Formula	Symmetry	System	Functional	Remark	Result	expt.
KH	Fm-3m, No. 225	-	DFT (r2SCAN)	-	one-dimensional rms displacement of K atoms at 0 K 0.068 Å; one-dimensional rms displacement of H atoms at 0 K 0.171 Å	-
hexagonal La2O2S	-	600 K	DFT (r2SCAN)	-	heat-carrier mean free path (median) 33 nm; median heat-carrier speed 2.8 km/s; median phonon lifetime (heat-carrying modes) 11 ps	-
orthorhombic Ni2Si	-	600 K	DFT (r2SCAN)	-	heat-carrier mean free path (median) 4.8 nm; median heat-carrier speed 2.8 km/s; median phonon lifetime (heat-carrying modes) 1.6 ps	-
MgIn2O4	Imma	-	DFT (r2SCAN)	-	E above hull 33 meV/atom; cohesive energy E_c 4.69 eV/atom; density 6.02 g/cc	-
AgAlCr4Se8	F-43m	-	r²SCAN and HSE06	signs depend on the cell's orientation	piezoelectric constant e14 -0.11 C/m2	-
ScTe2	Immm, No. 71	-	DFT (r2SCAN)	-	resistivity ρ at 300 K 41.0 μΩ cm	-
AgCu2PS4	I-42m, No. 121	p-type conduction	r²SCAN + SOC	-	thermoelectric power at 300 K and a carrier density of 1e+18 cm⁻³ 679 μV/K; thermoelectric power at 300 K and a carrier density of 1e+19 cm⁻³ 483 μV/K; thermoelectric power at 300 K and a carrier density of 1e+20 cm⁻³ 299 μV/K; thermoelectric power at 300 K and a carrier density of 1e+21 cm⁻³ 144 μV/K	-
Na(H3PO4)(HSO4)	P21, No. 4	conduction electrons	r²SCAN + SOC	-	thermoelectric power at 600 K and a carrier density of 1e+18 cm⁻³ -502 μV/K; thermoelectric power at 600 K and a carrier density of 1e+19 cm⁻³ -306 μV/K; thermoelectric power at 600 K and a carrier density of 1e+20 cm⁻³ -130 μV/K	-
paraelectric SbSI	-	300 K	r²SCAN+rVV10	-	wavenumber below which modes carry 50% of the heat in a polycrystal with 100 nm grains 42 1/cm; wavenumber below which modes carry 90% of the heat in a polycrystal with 100 nm grains 102 1/cm	-
KGdW2O8	C2/c, No. 15	300 K	DFT (r2SCAN)	-	lattice thermal conductivity (k_L) 1.8 W m⁻¹ K⁻¹; κ_L (isotopically pure) 1.8 W m⁻¹ K⁻¹; lattice thermal conductivity at a crystallite size of 100 nm 1.6 W m⁻¹ K⁻¹; phonon thermal diffusivity 0.78 mm²/s; volumetric heat capacity at constant volume 2.35 MJ/(m³ K); heat-capacity-weighted anharmonic phonon linewidth as a percentage of frequency 5.6	thermal conductivity 3.3 W/(m K) (298 K, undoped)
alpha-PbO	P4/nmm, No. 129	-	r²SCAN+rVV10	-	max. phonon frequency 496 1/cm; frequency of the uppermost LO branch as q → 0 491 1/cm; phonon band centre 222 1/cm; Debye temp. (from avg. phonon frequency) 426 K; largest gap in the phonon spectrum 38 1/cm; ZPVE 41.3 meV/atom	-
claudetite II (As2O3)	-	p-type conduction	r²SCAN + SOC	-	thermoelectric power at 300 K and a carrier density of 1e+18 cm⁻³ 563 μV/K; thermoelectric power at 300 K and a carrier density of 1e+19 cm⁻³ 366 μV/K; thermoelectric power at 300 K and a carrier density of 1e+20 cm⁻³ 181 μV/K; thermoelectric power at 300 K and a carrier density of 1e+21 cm⁻³ 52 μV/K	-